Compound & Symmetry & Theory & Result \\
\hline
tetragonal AcY$_{9}$N$_{10}$ & P4/nmm & r²SCAN & volume 15.4 Å³/atom \\
TiNbN2 & P63/mmc & r²SCAN & density 6.94 g/cm³; energy above competing phases 43 meV/atom; cohesive energy 6.77 eV/atom; states at Fermi level 0.60 per eV per atom \\
2H-VS2 & P63/mmc & HSE06 & theoretical band gap 0.71 eV \\
Na2BaBi3TcO13 & P-3 & vdW-DF-cx & volume 15.7 Å³/atom \\